clean Si-Co-Si trilayer-terminated CoSi$_{2}$(111), F atom (in F4Mo; bonded to Mo; one of 3 alike) of reacted MoF6 (split into F4Mo (on Co and Si) and 2 × F (on Si)), coverage 0.91 per nm²
functional: PBEsol ΔSCF on r2SCAN+rVV10 geometries
remark: not checked against measurements; other products may be lower
F 1s CLS vs. Mo-bonded F in gas-phase MoF$_{6}$ (WF of the adsorbate-free surface added): -3.47 eV

rutile tin(IV) oxide, Al$_{\mathrm{Sn}}$-F$_{\mathrm{O}}$ associate, charge 0, atom: F with 2 Sn at 2.17 Å, 1 Al at 2.25 Å and 5 O at 2.62 to 2.80 Å, part of the defect
functional: HSE06 ΔSCF on r2SCAN geometries
remark: such values missed their lab check, which had only other elements
ΔE$_{B}$(F 1s) relative to F_O (q = +1): -0.88 eV

bare α-Al2O3(0001), F atom (bonded to S, and to Al of the surface) of intact adsorbed SF6, coverage 0.73 per nm²
functional: r2SCAN ΔSCF on r2SCAN+rVV10 geometries
remark: not checked against measurements; less sure, as electrons probably drifted into a level that the hole pulls down
F 1s XPS chemical shift referenced to the F atom bonded to S in the free SF$_{6}$ molecule: -0.36 eV
screening term in ΔE$_{B}$(F 1s) relative to S-bound F in SF$_{6}$(g): -1.53 eV

(3NH$_{2}$ + NH$_{3}$)/AlN(0001) with one adsorbate on each top-layer Al, F atom (in C5HF6O2, which has no bond to the surface; bonded to C; one of 6 alike) of reacted hexafluoroacetylacetone (enol) (split into C5HF6O2 (with no bond to the surface) and H (on N)), coverage 1.00 per nm²
functional: PBEsol ΔSCF on r2SCAN+rVV10 geometries
remark: not checked against measurements; the slab has an unscreened polarization field; other products may be lower
ΔE$_{B}$(F 1s) vs. Hhfac(g) (F bound to C, 1.34 Å from its heavy neighbor): -2.64 eV